DFT results

Calculations on tetragonal MgY2Ag (P4mm, tetragonal) with AM05 yield an electronic density of states near the Fermi level (within about 0.2 eV) of 1.253 states/eV per atom and a mean magnitude of the group velocity on the Fermi surface of 2.452 10⁵ m/s. With r²SCAN, we obtain for tetragonal LuAsTe (P4/nmm, tetragonal) an electronic density of states near the Fermi level (within about 0.2 eV) of 0.331 states/eV per atom. With sX-LDA, we obtain for cubic MgYPdAg (F-43m, cubic) an electronic density of states near the Fermi level (within about 0.2 eV) of 0.592 states/eV per atom and a mean magnitude of the group velocity on the Fermi surface of 6.564 10⁵ m/s. Calculations on hexagonal Sc3Ru3BP2 (P-62m, hexagonal) with r²SCAN yield an electronic density of states near the Fermi level (within about 0.2 eV) of 0.186 states/eV per atom. With PBEsol, we obtain for tetragonal CaPdNiP2 (I-4m2, tetragonal) (uniaxial strain ε = +3.6% along [001]) an electronic density of states near the Fermi level (within about 0.2 eV) of 0.476 states/eV per atom, an E_strain of 9.975 meV per atom and a uniaxial stress (tension positive) of 5.616 GPa. With rVV10, we obtain for tetragonal Sc2Ti2BiSb (I4mm, tetragonal) an electronic density of states near the Fermi level (within about 0.2 eV) of 1.180 states/eV per atom. Calculations on hexagonal BaHfAs2 (P63/mmc, hexagonal) with optB88-vdW yield an electronic density of states near the Fermi level (within about 0.2 eV) of 0.172 states/eV per atom. With r2SCAN+rVV10, we obtain for hexagonal WRu3Co2 (P-6m2, hexagonal) an electronic density of states near the Fermi level (within about 0.2 eV) of 1.007 states/eV per atom, a spin polarisation near the Fermi level of -0.04 % and a maximum local spin moment of 1.744 Bohr magnetons.